- Ta3Nb5 in P4/mmm, (110) surface, 9.3 Å film: DFT-r2SCAN surface energy γ 2.33 J/m^2
- Ta2WC3 in I4/mmm: DFT-PBEsol (remark: without LO-TO splitting) ω_max(Γ) 686 1/cm
- Hg₂Sb₂O₇ in Fd3̄m, neutral Hg-on-Sb antisite defect, 44-atom cell: DFT (LDA) (remark: doubtful: a missing or small moment may come from starting with too little spin, or none) calculated E_gap (HOMO-LUMO) 0.000 eV
- Ca₂LaSbO₆(001) surface in P2₁/c, 8.2 Å film: HISS+SOC (remark: doubtful: the cells may differ in a second way, such as a distortion that only some of them made, so their differences needn't come from the stated change) conduction band minimum below the vacuum level 1.02 eV
- MgZr₃N in Pmmm, neutral Zr-on-Mg antisite defect, 30-atom cell, from the pure elements: r²SCAN+D3(BJ)-ATM defect formation enthalpy ΔH_f 0.48 eV
- Fe₆Co₂Pt in Immm: DFT-r2SCAN average volume per atom 12.2 Å^3/atom
- clinopyroxene NaFeGe₂O₆(110) surface, 13.1 Å film: r²SCAN+rVV10 (remark: not the ground state) magnetic moment per atom 0.50 μB/atom
- SnGe₄C(100) surface in I4̄m2, 7.6 Å film, hydrogen-capped: rMS-RPBEl density of states within about 0.2 eV of the Fermi energy 0.047 states/eV per atom
- GeSi₃ in I4̄2d: HSEsol+SOC calculated minimum direct energy gap 1.087 eV
- Ba₂ZrTiO₆ in Fm3̄m, substitutional Ga on the Ti site, 1 in 4: DFT-PBEsol (remark: doubtful) total spin moment per cell 0.291 μB, largest on-site spin moment 0.026 μB
- Mg₁₄GaSn in P6̄m2, neutral Mg vacancy defect (next to 2 Ga and 10 Mg), 32-atom cell: DFT-HSE06 density of states within about 0.4 eV of the Fermi energy 0.365 states/eV per atom
- Ta₇Se₁₂ in C2/m, two-dimensional structure, 2 layers: r²SCAN+D3(BJ) WF 5.51 eV